W at the Σ9 (221)[1-10] symmetric tilt grain boundary in fcc Ir, substituting for Ir, 2.25 solute atoms per nm² by PBEsol+SOC + Landauer transport (remark: the same calculation in r2SCAN missed its lab check on pure metals' clean boundaries; may not be converged) => solute-induced increase in specific grain boundary resistance 0.112 fΩ m², AR 0.783 fΩ m², 1 − T̄ (T̄ = mean electron transmission probability) 59.5 %, G/A (Landauer) 0.7589 ×10¹⁵ S/m²